When a Pb adatom on Pt(100) is calculated with r2SCAN+rVV10 (remark: this method missed its lab check on metal adatoms), the adsorption energy from the free atom (negative if bound) is -5.651 eV.